Simulation summary

Calculations on a neutral S-site vacancy in Mo3MgS4 [P1] with r2SCAN yield a change of the net moment by a vacancy of 0.00 μB.
With PBEsol, we obtain for Nb2WB2 [P4/mbm] a shear modulus of 205 GPa and a Young's modulus of 499 GPa.
Calculations on PdNiBaGe2 [I-4m2] with revTPSS yield a volume of 21 Å³/atom.
With r2SCAN+rVV10, against HSE06's band edges, we obtain for Al-site Be in AlCsTe2 [C2/c] a defect's acceptor level, above the valence-band top of 0.93 eV and a defect's deepest level, from the nearer band edge of 0.93 eV.
With r2SCAN, we obtain for WLaKO5 [P212121] a formation energy of -2.8 eV/atom.
Calculations on Zr8O2N7 [P-3m1] with r2SCAN yield a formation energy of -2.2 eV/atom.
Calculations on F on O's site in Na2HfGeO5 [P21/c] with a hydrogen-like model (on r2SCAN+rVV10's band mass) (remark: a hydrogen-like estimate) yield a defect's deepest level by HSE06, from the nearer band edge of 0.04 eV and a dopant donor level below the conduction-band bottom, by HSE06 of 0.04 eV.
With an optimally tuned hybrid with spin-orbit coupling, we obtain for InScMgSe4 [Imma] a calculated band gap of 2.0 eV.